When gaseous VCl3(NHMe) (name: trichloro(methylamido)vanadium) is calculated with ωB97M-V//ωB97X-D3(BJ), the V 3d character of the vertically ionized orbital is 75 %, the Cl 3p character of the vertically ionized orbital is 19 % and the root-mean-square radius of the orbital emptied on vertical ionisation is 1.3 angstrom.